DFT (PBEsol) run on H:Si0.5Ge0.5(100)-2×1 with both atoms of every dimer singly H-terminated, band of the Ge-H stretch of GeH bonded to Ge and two Si (one mode per cell) at the reacting site before the step Si-H* + Hf(NMe2)4 → Si-Hf(NMe2)3* + HNMe2, 1.2 nm² per periodic cell (remark: one random arrangement of the alloy) finished: harmonic wavenumber = 2008 1/cm
r2SCAN+rVV10 run on Pca2_1 Hf0.5Zr0.5O2 (110) slab in vacuum (8 cation layers), P_s along c, interleaved Hf and Zr atomic layers, double-sided H2O adsorption, 3 per side per 37 Å² cell (remark: the same calculation in HSE06 missed its lab check; sensitive to the arrangement of H; the k-mesh can miss a band edge) finished: ionisation energy I from bulk E_v (mean of top and bottom faces) = 5.85 eV